Calculations on aqueous [FeF4(H2O)2]⁻ (octahedral, sextet) with ωB97M-V/SMD//B3LYP-D4 with no outer waters yield a lowest Fe–F Wiberg bond index of 0.34, a highest Wiberg bond index (WBI) between Fe and F of 0.38 and a WBI for the Fe–O_water bond of 0.14. With ωB97M-V/SMD//B3LYP-D4 with no outer waters, we obtain for the monoanion [FeF2(OH)(H2O)]⁻ in water solution (distorted tetrahedral, quintet) a lowest Fe–F Wiberg bond index of 0.22, a highest Wiberg bond index (WBI) between Fe and F of 0.29, a WBI(Fe–OH) of 0.38 and a WBI for the Fe–O_water bond of 0.14.